Within rev-vdW-DF2, AsP7 [Cm] is found to have a theoretical density of 3.09 g/cm³ and an E$_{hull}$ (compound itself excluded from the hull) of 19 meV atom⁻¹. CsCu$_{4}$S$_{3}$ [P4/mmm] was studied in r2SCAN, where its theoretical density equals 5.31 g/cm³, its E$_{hull}$ (compound itself excluded from the hull) equals 9 meV atom⁻¹, its E$_{coh}$ equals 3.67 eV per atom and its N(E$_{F}$) equals 0.49 per eV per atom. Within r2SCAN+rVV10, Li$_{3}$TaS$_{4}$ [P$\bar{4}$3m] is found to have a theoretical density of 2.54 g/cm³, an E$_{hull}$ (compound itself excluded from the hull) of 101 meV atom⁻¹ and an E$_{coh}$ of 4.48 eV per atom. Ba$_{2}$ZnBr$_{6}$ [R$\bar{3}$] was studied in r2SCAN, where its theoretical density equals 4.83 g/cm³ and its E$_{coh}$ equals 3.48 eV per atom. Within r2SCAN, KCdSb [P2$_{1}$3] is found to have a theoretical density of 4.14 g/cm³, an E$_{hull}$ (compound itself excluded from the hull) of 76 meV atom⁻¹ and an E$_{coh}$ of 1.94 eV per atom. BaTiSe$_{3}$ [P6$_{3}$/mmc] was studied in r2SCAN+rVV10, where its theoretical density equals 5.46 g/cm³, its E$_{hull}$ (compound itself excluded from the hull) equals 5 meV atom⁻¹, its E$_{coh}$ equals 4.82 eV per atom and its N(E$_{F}$) equals 0.22 per eV per atom. Cs$_{3}$KI$_{4}$ [Pm$\bar{3}$m] was studied in r2SCAN+rVV10, where its theoretical density equals 3.64 g/cm³, its E$_{hull}$ (compound itself excluded from the hull) equals 54 meV atom⁻¹ and its E$_{coh}$ equals 2.85 eV per atom. K$_{2}$Cu$_{2}$ThS$_{4}$ [C2/m] was studied in r2SCAN, where its theoretical density equals 4.50 g/cm³, its E$_{hull}$ (compound itself excluded from the hull) equals 1 meV atom⁻¹ and its E$_{coh}$ equals 4.45 eV per atom. cubic perovskite KMgH$_{3}$ was studied in r2SCAN+rVV10, where its theoretical density equals 1.75 g/cm³ and its E$_{coh}$ equals 2.33 eV per atom. Within r2SCAN+D4, HfSe$_{2}$ [R$\bar{3}$m] is found to have a theoretical density of 6.59 g/cm³ and an E$_{hull}$ (compound itself excluded from the hull) of 21 meV atom⁻¹. Experimentally, HfSe2 (P-3m1) has a density of 7.46 g/cm³. Tl6WO12 [R-3] was studied in r2SCAN, where its theoretical density equals 10.27 g/cm³, its E$_{hull}$ (compound itself excluded from the hull) equals -3 meV atom⁻¹ and its E$_{coh}$ equals 3.98 eV per atom. W2SiP [P-6m2] was studied in r2SCAN, where its theoretical density equals 12.07 g/cm³, its E$_{hull}$ (compound itself excluded from the hull) equals 75 meV atom⁻¹, its E$_{coh}$ equals 6.25 eV per atom and its N(E$_{F}$) equals 0.43 per eV per atom. YbHCl [P4/nmm] was studied in r2SCAN, where its theoretical density equals 7.17 g/cm³, its E$_{hull}$ (compound itself excluded from the hull) equals -28 meV atom⁻¹ and its E$_{coh}$ equals 3.58 eV per atom. In the lab, it shows a density of 6.875 g/cm³ (PbFCl type (matlockite), single crystal, X-ray density, single-crystal X-ray diffraction). CsBi$_{2}$F$_{7}$ [Cmmm] was studied in PBEsol, where its theoretical density equals 5.81 g/cm³. RhTe$_{2}$ [Pnnm] was studied in r2SCAN+rVV10, where its theoretical density equals 8.32 g/cm³, its E$_{coh}$ equals 4.04 eV per atom and its N(E$_{F}$) equals 0.754 per eV per atom. Experimentally, RhTe2 (pyrite, Pa-3) has a density of 8.84 g/cm³ (polycrystal). Within r2SCAN+rVV10, Cs$_{2}$S [P6$_{3}$/mmc] is found to have a theoretical density of 4.47 g/cm³, an E$_{hull}$ (compound itself excluded from the hull) of 34 meV atom⁻¹ and an E$_{coh}$ of 2.79 eV per atom. In experiments on Cs2S (Pnma), the density is 4.19 g/cm³ (direct density measurement) and the cohesive energy is 191 kcal/mol (298 K). MgPtAs [F$\bar{4}$3m] was studied in PBEsol, where its theoretical density equals 8.85 g/cm³ and its N(E$_{F}$) equals 0.44 per eV per atom. Within r2SCAN+rVV10, NaAs4O6Br [P6/mmm] is found to have a theoretical density of 4.03 g/cm³, an E$_{hull}$ (compound itself excluded from the hull) of 38 meV atom⁻¹ and an E$_{coh}$ of 4.02 eV per atom. Within r2SCAN, ThB$_{2}$C$_{2}$ [P4/mbm] is found to have a theoretical density of 8.28 g/cm³, an E$_{hull}$ (compound itself excluded from the hull) of 21 meV atom⁻¹, an E$_{coh}$ of 7.16 eV per atom and a N(E$_{F}$) of 0.22 per eV per atom. Within r2SCAN, AgSn$_{3}$P$_{4}$ [Pm$\bar{3}$m] is found to have a theoretical density of 6.00 g/cm³ and a N(E$_{F}$) of 0.345 per eV per atom. Within r2SCAN, LiN [Immm] is found to have a theoretical density of 1.90 g/cm³, an E$_{hull}$ (compound itself excluded from the hull) of 124 meV atom⁻¹, an E$_{coh}$ of 3.45 eV per atom and a N(E$_{F}$) of 0.16 per eV per atom. RbSrAs [Pnma] was studied in r2SCAN+rVV10, where its theoretical density equals 3.91 g/cm³, its E$_{hull}$ (compound itself excluded from the hull) equals -59 meV atom⁻¹ and its E$_{coh}$ equals 2.94 eV per atom. antiperovskite SrPt$_{3}$P was studied in r2SCAN, where its theoretical density equals 12.68 g/cm³, its E$_{hull}$ (compound itself excluded from the hull) equals -48 meV atom⁻¹ and its N(E$_{F}$) equals 0.45 per eV per atom. Within r2SCAN, LiZnGe [P$\bar{6}$m2] is found to have a theoretical density of 5.00 g/cm³, an E$_{hull}$ (compound itself excluded from the hull) of -9 meV atom⁻¹, an E$_{coh}$ of 2.58 eV per atom and a N(E$_{F}$) of 0.17 per eV per atom. MgRh2Ge [Fm-3m] was studied in r2SCAN, where its theoretical density equals 9.07 g/cm³, its E$_{hull}$ (compound itself excluded from the hull) equals -5 meV atom⁻¹, its E$_{coh}$ equals 4.76 eV per atom and its N(E$_{F}$) equals 0.27 per eV per atom. MgPd2In2 [P-3m1] was studied in r2SCAN, where its theoretical density equals 8.03 g/cm³, its E$_{hull}$ (compound itself excluded from the hull) equals -23 meV atom⁻¹, its E$_{coh}$ equals 3.56 eV per atom and its N(E$_{F}$) equals 0.33 per eV per atom. Within r2SCAN, Na5LuW4O16 [C2/m] is found to have a theoretical density of 5.64 g/cm³, an E$_{hull}$ (compound itself excluded from the hull) of 43 meV atom⁻¹ and an E$_{coh}$ of 5.82 eV per atom. ScNbGaC [P6$_{3}$mc] was studied in r2SCAN, where its theoretical density equals 5.91 g/cm³, its E$_{hull}$ (compound itself excluded from the hull) equals 32 meV atom⁻¹, its E$_{coh}$ equals 5.91 eV per atom and its N(E$_{F}$) equals 0.27 per eV per atom. Within r2SCAN, KLaO2 [R-3m] is found to have a theoretical density of 4.69 g/cm³, an E$_{hull}$ (compound itself excluded from the hull) of -112 meV atom⁻¹ and an E$_{coh}$ of 5.48 eV per atom. As measured, it has a density of 4.72 g/cm³ (α-NaFeO2 type, X-ray density). Within r2SCAN, Ni$_{5}$Ga$_{6}$ [P$\bar{3}$m1] is found to have a theoretical density of 8.46 g/cm³, an E$_{coh}$ of 4.04 eV per atom and a N(E$_{F}$) of 0.367 per eV per atom. Li$_{2}$SnTeO$_{6}$ [R3] was studied in r2SCAN, where its theoretical density equals 5.73 g/cm³, its E$_{hull}$ (compound itself excluded from the hull) equals 17 meV atom⁻¹ and its E$_{coh}$ equals 4.30 eV per atom. Within r2SCAN, Na$_{6}$SrSb$_{2}$S$_{9}$ [R$\bar{3}$] is found to have a theoretical density of 2.80 g/cm³ and an E$_{coh}$ of 3.16 eV per atom.